DFT results

r2SCAN+rVV10 with HSE06 band edges predicts that P4/mmm MnPd(001) on Fm-3m PbS(100) (remark: this method failed a lab check: a barrier's change between two metals on one substrate) has a barrier height ΦBp of 0.803 eV.

r2SCAN+rVV10 predicts that AlF3 (10-14) [R-3c] on top of InGaAs2 (112) [P-4m2] [zincblende (110)] has a W_sep of 0.682 J m⁻², a shortest interfacial contact distance of 2.03 Å and an interface dipole potential of 1.59 eV.

r2SCAN+rVV10 with HSE06 band edges gives the Ir3Ge7 (110) [Im-3m]/Te (10-10) [P3121] interface (remark: this method failed a lab check: a barrier's change between two metals on one substrate) a barrier height ΦBn of 0.196 eV and a barrier height ΦBp of 0.215 eV.

r2SCAN+rVV10 gives monolayer antimonene stacked on monolayer PbI2 a binding energy between the layers of 9.26 meV Å⁻², an interlayer separation of 3.84 Å and an interface dipole energy of 0.0560 eV.

r2SCAN+rVV10 predicts that PtSe2 (0001) [P-3m1] on top of CuGaS2 (101) [I-42d] has a shortest interfacial contact distance of 2.39 Å and an interface dipole potential of -0.175 eV.

r2SCAN+rVV10 gives R-3 CaPdF6(01-12) on Pnna BiNbO4(010) a W_sep of 0.253 J m⁻², a shortest interfacial contact distance of 2.70 Å and an interface dipole potential of 1.41 eV.

r2SCAN+rVV10 predicts that Pt3Ge (112) [I4/mcm] on top of YPtSb (110) [F-43m] (remark: this method failed a lab check: work of separation) has a W_sep of 2.48 J m⁻².

r2SCAN+rVV10 gives Al2O3 (100) [C2/m] on top of BaTiO3 (11-20) [R3m] a W_sep of 0.992 J m⁻², a shortest interfacial contact distance of 1.86 Å and an interface dipole potential of 1.40 eV.

r2SCAN+rVV10 predicts that the (102) surface of Cd2AsBr in I-42d has a surface energy γ of 0.4 J m⁻².

r2SCAN+rVV10 predicts that As2Te3 (201) [C2/m] on top of AlSb (110) [F-43m] has a W_sep of 0.336 J m⁻², a shortest interfacial contact distance of 2.70 Å and an interface dipole potential of -0.290 eV.

r2SCAN+rVV10 gives Sn (100) [I41/amd] on top of LaLuO3 (100) [Pnma] a shortest interfacial contact distance of 2.18 Å and an interface dipole potential of 1.09 eV.

r2SCAN+rVV10 gives Na (110) [Im-3m] on top of GdTaO4 (11-1) [P2/c], fit 4 a shortest interfacial contact distance of 2.25 Å and an interface dipole potential of -0.120 eV.

a learned potential, on a structure that it relaxed and DFT didn't gives TaNi2 in I4/mmm (partner: Zn(0001)) a MLIP work of adhesion Wad with Zn(0001) (MLIP-relaxed structure, no DFT relaxation) of 2.93 J m⁻², a Wad/W_coh with Zn(0001) (MLIP energies and geometry, not DFT-relaxed) of 2.43 and a MLIP interfacial energy with Zn(0001) (MLIP-relaxed geometry, no DFT relaxation) of 0.25 J m⁻².

HSE06+SOC predicts that GaAs/In0.125Al0.125Ga0.75As0.875Sb0.125 on GaAs(001) has a CBO (In0.125Al0.125Ga0.75As0.875Sb0.125 relative to GaAs) of -0.0302 eV, a VBO (GaAs relative to In0.125Al0.125Ga0.75As0.875Sb0.125) of -0.200 eV, a theoretical bandgap of GaAs of 1.30 eV and a theoretical bandgap of In0.125Al0.125Ga0.75As0.875Sb0.125 of 1.07 eV.

r2SCAN+rVV10 predicts that I4/mmm In(101) on Pm-3m LaMg(100) has a W_sep of 1.94 J m⁻², a shortest interfacial contact distance of 3.27 Å and a work function of In minus that of LaMg of 1.46 eV.

r2SCAN+rVV10 gives Ni(111) on Ti-ended PbTiO3(100) (tetragonal perovskite structure) an interface spacing of 1.99 Å.

r2SCAN+rVV10 with HSE06 band edges predicts that GeO2 (10-11) [P3121] on TmN (100) [Fm-3m] (remark: 4f levels left out) has a VBO (GeO2 relative to TmN) of -3.55 eV and a CBO (GeO2 relative to TmN) of 0.945 eV.

r2SCAN+rVV10 gives LaBr3 (10-10) [P63/m] on top of MoTe2 (0001) [P63/mmc] a W_sep of 0.175 J m⁻², a shortest interfacial contact distance of 3.56 Å and an interface dipole potential of -0.0170 eV.

r2SCAN+rVV10 predicts that NaI (100) [Fm-3m] on top of BaI2 (001) [Pnma] has a W_sep of 0.293 J m⁻², a shortest interfacial contact distance of 3.14 Å and an interface dipole potential of -0.0563 eV.

r2SCAN+rVV10 predicts that Pt (111) [Fm-3m] on top of PbS (111) [Fm-3m], fit 4 has a shortest interfacial contact distance of 2.61 Å and an interface dipole potential of 1.83 eV.

r2SCAN+rVV10 gives LaAlO3 (100) [Pm-3m] on top of Cu2ZnSnS4 (001) [I-4] a W_sep of 1.50 J m⁻², a shortest interfacial contact distance of 2.03 Å and an interface dipole potential of -0.484 eV.

r2SCAN+rVV10 with HSE06 band edges predicts that MnTiO3 (0001) [R-3] on BaMg2Bi2 (0001) [P-3m1] has a VBO (MnTiO3 relative to BaMg2Bi2) of -3.03 eV and a CBO (MnTiO3 relative to BaMg2Bi2) of -0.246 eV.

r2SCAN+rVV10 with HSE06 band edges predicts that the WSi2 (001) [I4/mmm]/LiF (100) [Fm-3m] interface (remark: this method failed a lab check: a barrier's change between two metals on one substrate) has a barrier height ΦBn of 5.25 eV and a barrier height ΦBp of 6.60 eV.

r2SCAN+rVV10 gives Pt (111) [Fm-3m] on top of CeO2 (111) [Fm-3m], fit 3 a shortest interfacial contact distance of 2.04 Å and an interface dipole potential of 1.20 eV.